Computed values

Crystal  System  Method  Remark  Bond dissociation energy at 0 K [eV]
GaCl + NH2 dissociation channel of the isolated GaCl(NH2) molecule  -  B2GP-PLYP-D3(BJ)//ωB97X-D3(BJ)  not checked against measurements  1.37
gas-phase dissociation ZnMe2(PH3) → ZnMe(PH3) + CH3  -  CCSD(T)//ωB97X-D3(BJ)  not checked against measurements  3.24
gas-phase HfClBr2 fragmenting into HfBr2 and atomic chlorine  -  CCSD(T)//ωB97X-D3(BJ)  not checked against measurements  5.11
gas-phase dissociation Si(allyl)Me3 → Si(allyl)Me2 + CH3  -  r2SCAN-D4//ωB97X-D3(BJ)  not checked against measurements  3.47
the gas-phase dissociation GaF → Ga + F  -  B2GP-PLYP-D3(BJ)//ωB97X-D3(BJ)  not checked against measurements  5.98
the gas-phase dissociation YCl2Br → YCl2 + Br  -  r2SCAN-D4//ωB97X-D3(BJ)  not checked against measurements  4.70
gas-phase dissociation InH(OtBu) → InH + OtBu  -  r2SCAN-D4//ωB97X-D3(BJ)  not checked against measurements  2.01
gas-phase ScO(OH) fragmenting into Sc(OH) and atomic oxygen  -  r2SCAN-D4//ωB97X-D3(BJ)  not checked against measurements  6.96
gas-phase WOCl2 fragmenting into WCl2 and atomic oxygen  -  CCSD(T)//ωB97X-D3(BJ)  not checked against measurements; some of this molecule's thresholds have a large triples correction; a ground state's spin is unsure  7.72
the gas-phase dissociation PCl2(SMe) → PCl2 + SMe  -  CCSD(T)//ωB97X-D3(BJ)  not checked against measurements  2.66
gas-phase dissociation SiCl2(thf) → SiCl(thf) + Cl  thf: tetrahydrofuran  r2SCAN-D4//ωB97X-D3(BJ)  not checked against measurements  4.39
the gas-phase dissociation MoO2Cl → MoOCl + O  -  r2SCAN-D4//ωB97X-D3(BJ)  not checked against measurements  6.47
gas-phase dissociation Nb(NtBu)(NEt2)2 → Nb(NEt2)2 + NtBu  -  B2GP-PLYP-D3(BJ)//ωB97X-D3(BJ)  not checked against measurements  5.74
gas-phase CH2FBr fragmenting into CHFBr and atomic hydrogen  -  PBE0-D3(BJ)//ωB97X-D3(BJ)  not checked against measurements  4.04
gas-phase dissociation AlH(OMe)2 → AlH(OMe) + OCH3  -  B2GP-PLYP-D3(BJ)//ωB97X-D3(BJ)  not checked against measurements  4.94
gas-phase SiF3(NiPr2) fragmenting into SiF2(NiPr2) and atomic fluorine  -  ωB97M-V//ωB97X-D3(BJ)  not checked against measurements  7.04